DFT results

We ran HISS on an O vacancy near the interface of amorphous SiO2 on β-Ga2O3(-201) (1.3 Å into the amorphous SiO2 from interface 2, at a site bonded to 2 Si) (remark: one site in one model; shallow levels aren't counted) and found that its thermodynamically stable charge state with Fermi level at the valence band edge of β-Ga2O3 is 2 e and its ground-state charge q at the n-type limit (E_F = CBM) of β-Ga2O3 is 0.00 e.